Computed values

DFT (r2SCAN) gives Y2CaP (space group #166) a resistivity from phonons at 300 K (in the basal plane) of 46.00 μΩ cm, a resistivity from phonons at 300 K (along c) of 128.2 μΩ cm, an electron-phonon coupling constant λ of 0.273 and an electrons' mean free path at 300 K of 5.035 nm.
DFT (r2SCAN) gives NbVHf2N4 (space group #156) (lattice parameters set to Hf2TaNbN4 values) a resistivity from phonons at 300 K (in the basal plane) of 96.46 μΩ cm, a resistivity from phonons at 300 K (along c) of 112.3 μΩ cm, an electron-phonon coupling constant λ of 0.551 and an electrons' mean free path at 300 K of 2.550 nm.
DFT (r2SCAN) predicts that InCuPd2 (space group #123) has a resistivity from phonons at 300 K (in the basal plane) of 9.804 μΩ cm, a resistivity from phonons at 300 K (along c) of 5.596 μΩ cm, an electron-phonon coupling constant λ of 0.166 and an electrons' mean free path at 300 K of 23.75 nm.
DFT (r2SCAN) gives fcc Cu (uniaxial strain ∥ [001]: +1%) a resistivity from phonons at 300 K (in the basal plane) of 1.691 μΩ cm, a resistivity from phonons at 300 K (along c) of 1.683 μΩ cm, an electron-phonon coupling constant λ of 0.126 and an electrons' mean free path at 300 K of 40.46 nm. In experiments on unstrained Cu (Fm-3m), the resistivity is 1.72 μΩ cm (OFHC copper) and the electron–phonon coupling constant is 0.13 (average over Fermi surface). In experiments on unstrained Cu (fcc, Fm-3m), the resistivity is 1.72 μΩ cm (293 K).
DFT (r2SCAN) predicts that YCaSb (space group #129) (lattice parameters set to CaScSb values) (remark: doubtful) has a resistivity from phonons at 300 K (in the basal plane) of 50.06 μΩ cm, a resistivity from phonons at 300 K (along c) of 139.3 μΩ cm, an electron-phonon coupling constant λ of 0.182 and an electrons' mean free path at 300 K of 11.72 nm.
DFT (r2SCAN) predicts that Cu2CaSiP (space group #107) has a resistivity from phonons at 300 K (in the basal plane) of 10.60 μΩ cm, a resistivity from phonons at 300 K (along c) of 11.10 μΩ cm, an electron-phonon coupling constant λ of 0.202 and an electrons' mean free path at 300 K of 17.88 nm.
DFT-PBEsol predicts that NiLaSi2 (space group #160) (lattice parameters set to SrNiSi2 values) has a resistivity from phonons at 300 K (in the basal plane) of 35.18 μΩ cm, a resistivity from phonons at 300 K (along c) of 60.02 μΩ cm, an electron-phonon coupling constant λ of 0.419 and an electrons' mean free path at 300 K of 4.638 nm.
DFT-PBEsol gives OsB (space group #187) a resistivity from phonons at 300 K (in the basal plane) of 6.315 μΩ cm, a resistivity from phonons at 300 K (along c) of 12.37 μΩ cm, an electron-phonon coupling constant λ of 0.296 and an electrons' mean free path at 300 K of 13.57 nm.
DFT (r2SCAN) gives Cu4SiP (space group R-3m) a resistivity from phonons at 300 K (in the basal plane) of 6.763 μΩ cm, a resistivity from phonons at 300 K (along c) of 7.851 μΩ cm, an electron-phonon coupling constant λ of 0.346 and an electrons' mean free path at 300 K of 11.42 nm.
DFT (r2SCAN) predicts that Pd3Te2 (space group R32) has a resistivity from phonons at 300 K (in the basal plane) of 17.94 μΩ cm, a resistivity from phonons at 300 K (along c) of 18.24 μΩ cm, an electron-phonon coupling constant λ of 0.203 and an electrons' mean free path at 300 K of 13.14 nm.
DFT (r2SCAN) gives NbZrSiC (space group #186) a resistivity from phonons at 300 K (in the basal plane) of 34.89 μΩ cm, a resistivity from phonons at 300 K (along c) of 31.65 μΩ cm, an electron-phonon coupling constant λ of 0.683 and an electrons' mean free path at 300 K of 3.881 nm.
DFT (r2SCAN) predicts that Ni2Ga2Ge (space group P-3m1) has a resistivity from phonons at 300 K (in the basal plane) of 11.23 μΩ cm, a resistivity from phonons at 300 K (along c) of 22.63 μΩ cm, an electron-phonon coupling constant λ of 0.296 and an electrons' mean free path at 300 K of 11.09 nm.